Calculated properties

1. A15 V3Si [Pm-3n], -2% uniaxial strain along [110]: r²SCAN (remark: without LO-TO splitting) highest phonon wavenumber at q = 0 (without LO–TO splitting) 369 cm^-1
2. Li5LaF8 [I-4m2, no. 119]: PET-MAD-S 1.6 (machine-learned potential) (remark: without LO-TO splitting) highest phonon wavenumber at q = 0 (without LO–TO splitting) 546 cm^-1